Task: estimate the r2SCAN result for Ni3IrSb8 (P2/m).
Answer: D(E_F) with spin-orbit interaction 0.34 per eV per atom

Q: What does r2SCAN give for Ni2AuSi4 (R-3m)?
A: The D(E_F) with spin-orbit interaction is 0.20 per eV per atom.